* thortveitite-type Sc₂Ge₂O₇, (100) plane strained biaxially by +1.5%: r²SCAN E(ε) − E(0) 3.567 meV/atom, direction-averaged in-plane stress σ_ip (positive for tension) 3.031 GPa
* Ti₂S [P6₃/mmc, hexagonal]: HSE06 formation energy per atom -1.10 eV atom⁻¹